* Mg2SSe (P-4m2, #115): AMSET without the carriers' screening of phonons (r²SCAN's bands fitted to HSE06's, with spin-orbit coupling) mobility of electrons at 600 K by AMSET 43 cm²/(V s), peak power factor with electrons at 600 K by AMSET 2.9 μW/(cm K²), Seebeck coefficient with 10¹⁹ electrons per cm³ at 600 K by AMSET -216 μV/K, peak figure of merit with electrons at 600 K for an assumed lattice 0.15, mobility of electrons at 600 K by AMSET along the second-best axis 42 cm²/(V s), rate at which polar phonons scatter electrons in the pure crystal at 600 K 137.8 per ps
* Ag2AlGaS4 (I-4, #82): AMSET without the carriers' screening of phonons (r²SCAN's bands fitted to HSE06's, with spin-orbit coupling) mobility of electrons at 600 K by AMSET 80 cm²/(V s), peak power factor with electrons at 600 K by AMSET 4.1 μW/(cm K²), Seebeck coefficient with 10¹⁹ electrons per cm³ at 600 K by AMSET -201 μV/K, peak figure of merit with electrons at 600 K for an assumed lattice 0.21, mobility of electrons at 600 K by AMSET along the second-best axis 77 cm²/(V s), rate at which polar phonons scatter electrons in the pure crystal at 600 K 84.5 per ps